Calculated properties

[GGA-PBEsol] ScPtRhIn in F4̄3m, cubic: average DOS within approximately ±0.2 eV of the Fermi level = 0.735 states/eV per atom, average electron speed at the Fermi level = 4.585 10⁵ m/s, orientationally averaged unscreened plasma frequency = 5.729 eV, directionally averaged resistivity–mean free path product = 8.532 10⁻¹⁶ Ω m²
[PBEsol+U] EuNi3 in R-3m: average volume per atom = 17 A^3/atom
[Tersoff (force field)] 4H-silicon carbide in P6₃mc, hexagonal, +4.5% shear deformation between [0001] and [11̄00]: lowest Γ-point phonon frequency excluding acoustic modes (imaginary reported as negative) = 213.6 1/cm
[MACE-MPA-0 (machine-learned potential)] Ba4SeS2Te in Pmmm: average volume per atom = 37 A^3/atom
[r²SCAN] V3Cr2W7 in Immm, +1.2% biaxial strain in the (100) plane (remark: without LO-TO splitting): highest optical phonon frequency at Γ = 316 1/cm
[SevenNet-0 (machine-learned potential)] Al₄BSb₅ in R3m, rhombohedral (remark: without LO-TO splitting): highest optical phonon frequency at Γ = 469 1/cm
[LDA] Mo₂Cr₃Fe in R3̄m, rhombohedral, P = 4 GPa: computed band-gap energy = 0.0 eV
[r2SCAN+SOC] TaMoGe₂Si₂ in Amm2, orthorhombic: average DOS within approximately ±0.2 eV of the Fermi level = 0.264 states/eV per atom
[r²SCAN] Ru₂Ga₃ in I4/mmm, tetragonal, lattice fixed to that of Ru₂Al₃: ⟨dNN⟩ = 2.558 Å, mean distance between the gallium site and the 14 closest atoms = 2.775 Å
[rev-vdW-DF2] Cd4SnS5 in I4/mmm: average DOS within approximately ±0.2 eV of the Fermi level = 0.113 states/eV per atom
[GGA-PBEsol] LaPd₅Al₂ in I4/mmm, tetragonal: lowest Γ-point phonon frequency excluding acoustic modes (imaginary reported as negative) = 83.12 1/cm
[r2SCAN+D3(BJ)] Ba3Ca3Sr2Ta4O18 in P-6: electron band mass = 2.33 mₑ
[HSE] BaRhIrSi₂ in I4̄m2, tetragonal: computed band-gap energy = 0.0 eV
[optB86b-vdW] Zr₃C₂ in C2/m, monoclinic, lattice fixed to that of Ti₃C₂: average DOS within approximately ±0.2 eV of the Fermi level = 0.460 states/eV per atom
[r²SCAN] Ni₂As in P4/nmm, tetragonal: ρ × λ parallel to the c axis = 9.034 10⁻¹⁶ Ω m²
[r²SCAN] gamma'-molybdenum monocarbide in P6₃/mmc, hexagonal, P = 4 GPa: lattice constant a = 2.901 Å, lattice constant c = 11.31 Å, mass per unit volume = 8.700 g/cm3, ⟨dNN⟩ = 2.185 Å, minimum distance from C to its nearest neighbors = 2.178 Å, longest C bond length in the first coordination shell = 2.205 Å [measured: MoC (hexagonal) at ambient pressure: density 8.8 g/cm³ (theoretical (fully dense), approximate); MoC (γ', TiP type, P63/mmc) at ambient pressure: a = 2.932, c = 10.97 Å (probably stabilised by oxygen or other impurities)]
[LDA] V₅Ga in Cmmm, orthorhombic (remark: doubtful: it includes the strain energy of another functional's geometry): enthalpy of formation = -0.1 eV/atom
[r²SCAN] Au₅Cd in P6̄2m, hexagonal: mass per unit volume = 17.00 g/cm3, ⟨dNN⟩ = 2.927 Å, lattice constant a = 5.075 Å, lattice constant c = 4.804 Å, mean distance between the cadmium site and the 12 closest atoms = 2.936 Å
[SCAN] VPtAl₂ in P4/mmm, tetragonal: average DOS within approximately ±0.2 eV of the Fermi level = 0.577 states/eV per atom, average electron speed at the Fermi level = 3.880 10⁵ m/s
[r²SCAN] CdMgZnSSe₂ in Cc, monoclinic, +1.5% strain along the [010] axis, no transverse cell relaxation: ΔE vs. the undeformed cell = 1.582 meV/atom, uniaxial tensile stress (negative in compression) = 1.354 GPa
[GGA-PBEsol] SrN3Br in P21/m: enthalpy of formation = -0.9 eV/atom
[HSE] dihafnium sulfide in P6₃/mmc, hexagonal: average volume per atom = 19 A^3/atom
[HSE] AgAu2Cu2 in C2/m: average volume per atom = 15 A^3/atom
[PET-OMat-S (machine-learned potential)] Ti2BTe in R-3m, on the lattice of Hf2BTe (remark: without LO-TO splitting): highest optical phonon frequency at Γ = 458 1/cm